First-principles data

PBEsol predicts that In4GaAl2P7 (space group R3m) (at 1 GPa) has a unit-cell edge length a of 4.010 angstrom, a lattice parameter c of 68.90 angstrom, a theoretical density of 4.152 g/cm^3, a ⟨d_NN⟩ of 2.414 angstrom, a shortest bond length from Al to its first coordination sphere of 2.346 angstrom and a first-shell Al bond distance (max.) of 2.417 angstrom.